DFT results

- O vacancy near the interface of orthorhombic HfO2(100) on amorphous SiO2, 2-coordinated site (all Si) in amorphous SiO2, 5.7 Å away from interface 1: hybrid DFT (HSE06) (remark: one site in one model; a metastable level; includes a wider rearrangement of the stack; not converged with the cell's size; this method missed its lab check; includes rebonding) vertical level above valence band of orthorhombic HfO2 (charge -1 to 0) 1.01 eV, relaxation energy after the vertical transition (charge -1 to 0) 4.58 eV, mass-weighted displacement ΔQ between the charge states (0/-1) 21.2 amu^½ Å